Calculated properties

(111) surface of silicon with one F atop every top-layer Si atom, etch step (*Si)3Si• + CCl4(g) → (*Si)3SiCl + CCl3(g) (the dangling bond taking Cl from CCl4), 1.15 nm² cell / r²SCAN+rVV10 / zero-point energy correction to the pre-reaction adsorption energy 0.02 eV / ZPE(separated products) − ZPE(separated reactants) -0.01 eV
OH-covered SiO₂ (101) surface (α-cristobalite model) with 4.9 (Si-O)3Si-OH groups per nm², etch step (*NH)2(*O)SiF + HCl(g) → (*NH)(*O)SiClF···*NH2 (HCl adding across the Si-N back bond; NH in place of two of the site's O neighbours), 1.63 nm² cell / r²SCAN+rVV10 / zero-point energy correction to the pre-reaction adsorption energy 0.06 eV / zero-point energy correction to the reaction energy, from separated reactants to product 0.21 eV